Relaxed structures from a DFT study of the gas-phase protolysis IrF6 + H2O2 → Ir(OOH)F5 + HF

They can include metastable forms and fragments. Learned potentials proposed many of the starting structures.

A free molecule (5 F, 1 H, 1 Ir and 2 O atoms, doublet), relaxed in ωB97X-D3(BJ):
9
pbc="F F F"
Ir 0.428 0.222 0.416
F -1.452 -0.277 0.627
F -0.135 1.907 -0.048
F 0.865 -1.528 0.753
F 2.208 0.663 0.087
F 0.697 0.712 2.182
O 0.093 -0.326 -1.517
O -1.123 -0.729 -1.719
H -1.58 -0.644 -0.781

A free molecule (5 F, 1 H, 1 Ir and 2 O atoms, quartet), relaxed in ωB97X-D3(BJ):
9
pbc="F F F"
Ir 0.114 0.364 0.534
F -1.683 0.202 0.861
F 0.022 2.22 0.666
F 0.177 -1.57 0.273
F 1.851 0.442 -0.049
F 0.579 0.321 2.326
O -0.407 0.348 -1.495
O -0.451 -0.861 -1.963
H -0.202 -1.465 -1.152

The reactants' complex (6 F, 2 H, 1 Ir and 2 O atoms, quartet), relaxed in ωB97X-D3(BJ):
11
pbc="F F F"
Ir -0.726 -0.569 -0.774
F 1.128 -0.809 -0.096
F -0.03 0.53 -2.065
F -0.582 -2.062 -1.861
F -0.847 1.028 0.403
F -1.297 -1.57 0.652
F -2.456 -0.321 -1.387
O 1.052 1.626 1.728
H 0.169 1.372 1.128
O 1.98 0.753 1.501
H 1.609 0.021 0.77
